Calculated properties

* reaction Ru(acac)(CO)* → Ru(acac)* + CO* on Ru/Si-terminated CsCl-type RuSi(110), acac: acetylacetonate: harmonic transition-state theory on rev-vdW-DF2 (remark: this method missed its lab check on barriers) log10 of the forward rate coefficient in s⁻¹ at 200 °C 4.2, log10 of the forward rate coefficient in s⁻¹ at 300 °C 5.9, log10 of the forward rate coefficient in s⁻¹ at 400 °C 7.0, log10 of the reverse rate constant in s⁻¹ at 300 °C, per site at unit coverages 9.0
* Al(N(CH3)2) adsorbed on Al/Ni-terminated NiAl(110) precovered with 7.5 Cl per nm², supercell area of 0.94 nm²: optB88-vdW//rev-vdW-DF2 (remark: the same calculation in rev-vdW-DF2 missed its lab check on clean surfaces) formation energy (reference phases: Al(s), CH4(g), NH3(g), H2(g)) -0.16 eV, shift in adsorption energy vs. the clean surface (positive if weaker) -0.66 eV
* gas-phase reaction TaEtCl4 → TaEtCl3 + Cl: r²SCAN-D4//PBE0-D3(BJ) reaction enthalpy for bond cleavage at 298 K 385.3 kJ mol⁻¹
* Si(111) with one H on each top Si atom, etch step (*Si)SiF3 + HCl(g) → *SiH + SiClF3(g) (HCl breaking the last Si-Si back bond; once the site has reacted with 2 HF), 1.15 nm² supercell: RPBE//r²SCAN+rVV10 (remark: not checked against measurements; other bonds change too) reaction energy to the adsorbed products, referenced to the separated reactants, excluding desorption -0.69 eV
* clean NiSi(010) surface (indexed in Pnma with b as the shortest axis), surface Si atom (bonded to 4 Ni and Si, and to N of the adsorbate; level with the adsorbate-free surface's top heavy atom) beside intact adsorbed NO, adsorbed at an areal density of 0.89/nm²: r²SCAN ΔSCF on r²SCAN+rVV10 geometries (remark: its lab check passed, but had no case like this; the thin slab distorts; the surface is metastable, as it has a lower form; at best metastable, as a reacted form is lower) Si 2p3/2 binding energy (referenced to the Fermi level, calibrated to one measured line) 99.56 eV, Si 2p3/2 chemical shift referenced to the substrate's own Si 2p3/2 line -0.01 eV, initial-state part of BE(Si 2p3/2) − BE(substrate Si 2p3/2) -0.16 eV, Si 2p3/2 core-level shift from the substrate line (final-state part only) 0.15 eV
* unsupported monoclinic θ-Al2O3(001) film (C2/m, 6 cation layers), indexed with a = 11.8 Å, b = 2.9 Å, c = 5.6 Å, clean slab biaxially strained by -2%: r²SCAN+rVV10 (remark: not checked against measurements) mean bond distance from surface O to its 3 nearest-neighbor cations 1.95 Å, average Bader charge of surface O_3c -1.66 e
* cyclo[CH2CH2CH2CHCH] adsorbed on Si-terminated hexagonal MoSi2(10-11): rev-vdW-DF2 (remark: this method missed its lab check) adsorption energy E_ads (negative = bound) -1.47 eV, E_f (vs. CH4(g), H2(g)) 3.34 eV
* dissociation of ReO2(OH)⁺ into ReO2 and OH⁺ in the gas phase: ωB97M-V//ωB97X-D3(BJ) (remark: not checked against measurements) reaction energy for dissociation at 0 K 8.64 eV
* reaction in which H2O2 oxidizes the Si-Si bond of the silicon model cluster SiH(SiH3)F-SiH3 in water, multistep oxidation in 1 M etchant with 3 extra explicit solvent waters: r²SCAN-D4/SMD//B3LYP-D4 (remark: this method missed its lab check) free energy of the pre-reaction complex with respect to the isolated reactants at 25 °C 21.8 kJ mol⁻¹, ΔG_IM relative to the sum of the isolated reactants (adduct intermediate, T = 25 °C) 34.7 kJ mol⁻¹, ΔG(25 °C) for separated reactants → TS2 (Si–Si and O–O cleavage with Si–O formation and H transfer) 37.3 kJ mol⁻¹, product-complex free energy at 25 °C, referenced to the free reactants -492.0 kJ mol⁻¹
* amorphous Ga2O3, Ga atom (bonded to 5 O; 3.57 Å from the defect) at interstitial H (charge -1; as H on metal; nearest metals Ga at 1.6 Å, Ga at 1.9 Å, Ga at 2.8 Å, Ga at 2.9 Å and Ga at 2.9 Å): HSE06 on r²SCAN geometries (remark: such values missed their lab check; a learned potential made the glass; usually not the lowest form at this charge; the sign means little, as η is near 1) ⁷¹Ga quadrupole coupling constant (C_Q) 17.3 MHz
* amorphous multicomponent oxide with In, Ga and Zn cations in a mole ratio of 5:1:3, O atom (bonded to 3 In; 2.00 Å from the defect) at interstitial H (charge +1; as a hydroxyl; nearest metals In at 2.6 Å, Zn at 2.6 Å, In at 2.6 Å, In at 2.6 Å and In at 2.7 Å): HSE06 on r²SCAN geometries (remark: such values missed their lab check; a learned potential made the glass) ¹⁷O NMR quadrupolar coupling parameter C_Q 3.98 MHz
* Mo(100) slab, initially bare, with S surface coverage of 10.1 atoms per square nanometre, 0.79 nm² supercell: r²SCAN+rVV10 (remark: r2SCAN+rVV10's magnetism here may be an artefact; this method missed its lab check on level shifts) work function 4.75 eV, work function change upon surface modification 0.60 eV
* transition state of the gas-phase reaction Ru(EtCp)(dmpd) + Si(NH2)4 → Ru(NHSi(NH2)3)(dmpd) + EtCpH, singlet path; second reactant: a molecular model of an amino group; surface modeled: silicon nitride; EtCpH: 1-ethylcyclopentadiene, dmpd: 2,4-dimethylpentadienyl: ωB97X-D3(BJ) (remark: another of the model's groups binds in the highest saddle, which may lie too low) Ru···C separation in the bond undergoing cleavage 2.44 Å, bond order (Mayer) of the Ru–C bond undergoing cleavage 0.78, H···N separation in the bond undergoing cleavage 1.41 Å, bond order (Mayer) of the H–N bond undergoing cleavage 0.29, length of the forming Ru–N bond 2.14 Å, Mayer bond order of the forming Ru-N bond 0.47
* low-density amorphous InGaZnO4 (5.53 g/cm³), O atom (bonded to 1 In, 1 Ga and 2 Zn; 2.99 Å from the defect) at interstitial H (charge -1; as H on metal; nearest metals Ga at 1.6 Å, Zn at 2.0 Å, Ga at 2.6 Å, Zn at 3.1 Å and In at 3.2 Å): LAK on r²SCAN geometries (remark: such values missed their lab check; a learned potential made the glass; usually not the lowest form at this charge; the sign means little, as η is near 1) ¹⁷O NMR quadrupolar coupling parameter C_Q 3.15 MHz
* La2O3(0001) (hexagonal, hydroxylated, 10.0 OH/nm²), band of the bend of OH bonded to two La (the higher in wavenumber of 2 such; one mode per cell), 1.2 nm² surface cell: rev-vdW-DF2 (remark: such values missed their lab check in r2SCAN+rVV10; one of several forms of this termination) vibrational frequency in the harmonic approximation 752 cm-1
* gaseous SbH2(SMe)⁺, doublet, cation of: dihydrido(methanethiolato)antimony: ωB97X-D3(BJ) ZPE 1.418 eV, lowest normal-mode frequency (harmonic) 68 cm-1, maximum harmonic wavenumber ν̃_max 3197 cm-1
* I loss from SiI2N(CH3)2* to give SiIN(CH3)2* and I* on Si-terminated C49-TiSi2(021) (a axis shortest, b axis longest): rev-vdW-DF2 (remark: not checked against measurements) reaction energy at infinite separation of the adsorbed species -0.68 eV
* PtCu3 (space group Pm-3m), crystal structure from r2SCAN: PBEsol Sharvin conductance per unit area through the (001) plane 0.809 ×10¹⁵ S/m², Sharvin conductance per unit area through the (110) plane 0.878 ×10¹⁵ S/m², Sharvin conductance per unit area through the (111) plane 0.883 ×10¹⁵ S/m²
* interstitial B at the (211) twin boundary in θ-CuAl2, segregant areal density 1.36 nm^-2: PBEsol (remark: not checked against measurements; may include another fault beside the boundary) segregation energy at the most favourable site relative to the corresponding bulk CuAl2 site, negative if bound -0.64 eV
* amorphous multicomponent oxide with In, Ga and Zn cations in a mole ratio of 2:1:3, In atom (bonded to 5 O; to 6 O without the defect; 2.38 Å from the defect) at an O vacancy (charge +2; the missing O was bonded to 1 In and 2 Zn; nearest metals Zn at 2.2 Å, Zn at 2.3 Å, In at 2.4 Å, Zn at 3.1 Å and In at 3.1 Å): LAK on r²SCAN geometries (remark: such values missed their lab check, which had only other elements; a learned potential made the glass) ¹¹⁵In quadrupolar coupling constant C_Q -321 MHz
* reaction chain-C6* → 2 CCC* on Co/Si-terminated CoSi(100), chain-C6: a chain of bare carbon atoms: harmonic transition-state theory on RPBE//rev-vdW-DF2 (remark: the barrier may be far too high, as the path may not begin at the reactant's lowest pose) log10 of the forward rate coefficient in s⁻¹ at 200 °C -9.0, log10 of the forward rate coefficient in s⁻¹ at 300 °C -5.3, log10 of the forward rate coefficient in s⁻¹ at 400 °C -2.7, log10 of the reverse rate constant in s⁻¹ at 300 °C, per site at unit coverages 3.0
* single W adatom on a free monolayer of MoS2, with one top S in 16 missing, unreacted with the surface: r²SCAN+rVV10 (remark: this method missed its lab check) binding energy relative to the free atom (positive = bound) 4.70 eV
* (101) face of alpha-cristobalite (SiO2) bearing 4.9 silicon-bonded CH3 groups per square nanometer, O atom (in O3; bonded to O, and to C of the surface) of reacted O3 (turned into CH3O3 (with CH3 from the slab, on Si)), adsorbed at an areal density of 0.61/nm²: r²SCAN on r²SCAN+rVV10 geometries (remark: other products may be lower) atoms-in-molecules (AIM) charge on O in the ground state -0.55 e
* otherwise bare Si(001)-2×1 surface with a full top layer of Ge atoms, neutral As atom on Si's site, 2.36 nm² supercell: r²SCAN+rVV10 mean length of the As atom's bonds to the host (in the ninth atomic layer) 2.42 Å
* gaseous HfF2, name: hafnium difluoride: ωB97M-V//ωB97X-D3(BJ) (remark: the spin-orbit correction may lower a closed shell slightly too much) Hf 6s character of the orbital vacated on vertical ionization 72 %, Hf 5d character of the orbital vacated on vertical ionization 21 %, hole-orbital weight outside the occupied free-atom shells (vertical ionization) 5 %, RMS radius of the orbital vacated by vertical ionization 1.8 Å
* H interstitial near the amorphous SiO2/amorphous InGaZnO4 interface, 0.3 Å from interface 2 in a-SiO2, bonded to 1 O for q = +1 and to 1 In + 1 Zn for q = -1: r²SCAN (remark: one site in one model; shallow levels aren't counted; its depth differs with its charge) thermodynamically stable charge state for all Fermi levels in the gap of amorphous InGaZnO4 1 e
* B- and P-doped silica glass with B:P:Si = 3:2:14 (simulated as Si28B6P4O75), one NH3 molecule, saddle point at one cell's bottleneck, ring of 8 Si + 1 B + 2 P + 11 O, center 2.25 Å from the closest atom of the pristine glass, closest contact d(H–O) = 2.10 Å: r²SCAN+rVV10 (remark: the glass is a bond-switching model; the barrier is only a lower bound for its path; a lower path may be missing) net Bader charge on the molecule 0.02 e, largest bond distance within the molecule 1.017 Å, maximum atomic displacement of the glass 0.57 Å, distortion energy of the glass matrix 0.18 eV
* clean TiN(100), reaction RuO4 → RuO3* + O* at a full inhibitor layer of pivalic acid (bound by tBuCOOH → C5H9O2* + ½ H2; 3.9 per nm²), surface cell area 1.78 nm²: optB88-vdW//r²SCAN+rVV10 (remark: not checked against measurements; the reference layer relaxed to a lower form) reaction energy to the adsorbed products, relative to the separated reactants -2.85 eV
* BeO (beryllium oxide) (space group P6_3mc), intrinsic I_2 fault on the (0001) plane: HSE06 on r²SCAN geometries change in electron potential energy across the fault in the direction of the cation face -0.265 eV
* cubic Sc2O3 (space group Ia-3), F on O's site, in its lowest form at each charge: r²SCAN (remark: not checked against measurements) relaxation volume for q = +1, E_F at the VBM 1.2 Å³, ΔV_rel (q = +1, E_F = E_C) 2.5 Å³, (dE_f/dε_∥)_min over orientations, (001) biaxial strain, tension positive, q = +1, E_F = E_VBM -19 meV/%, max. slope of formation energy vs. (001) biaxial tensile strain across orientational variants of the defect, q = +1, E_F = VBM -8 meV/%, minimum ∂E_form/∂ε over orientations, uniaxial tension along [110] with lateral relaxation, charge state +1, Fermi level at E_v -11 meV/%, upper limit over orientations of the formation energy vs. tensile strain slope, uniaxial stress along [110], charge +1, Fermi energy at the valence band edge 5 meV/%
* the reaction NH3* + Cl* → NH2* + HCl* on Cu(111): harmonic transition-state theory on r²SCAN+rVV10//rev-vdW-DF2 (remark: the same calculation in rev-vdW-DF2 missed its lab check on barriers) log10 of the site-normalized forward rate constant in s⁻¹ at unit coverages, 200 °C -5.1, log10 of the site-normalized forward rate constant in s⁻¹ at unit coverages, 300 °C -1.9, log10 of the site-normalized forward rate constant in s⁻¹ at unit coverages, 400 °C 0.3, log10 of the reverse rate constant in s⁻¹ at 300 °C, per site at unit coverages 12.5
* c-indium oxide, arsenic on the oxygen site, charge state +1, As relaxed off-center: PBEsol 3rd shortest As–In distance, counting neighbors of As and of its unrelaxed position 2.59 Å, As–In stretching force constant for the 3rd nearest In among the neighbors of As and of its initial site 6.7 eV/Å², 4th shortest As···In contact distance among In atoms adjacent to As or to its initial position 3.23 Å, As–In stretching force constant for the 4th nearest In among the neighbors of As and of its initial site 0.6 eV/Å²